DFT results

crystal	space group	theory	E_form [eV atom⁻¹]
tetragonal Cs2Rb2OBr2	I4/mmm, no. 139	HSE	-1.48
Cd4Zn2Se5Te	Cm	PET-OMat-S (machine-learned potential)	-0.61